First-principles data

crystal, system, theory, DOS near E_F (about ±0.2 eV) [states/eV per atom], spin polarization P close to the Fermi level [%], largest on-site spin moment [Bohr magnetons]
MnPTe3, 2D form, DFT-PBEsol, 0.736, -48.35, 1.839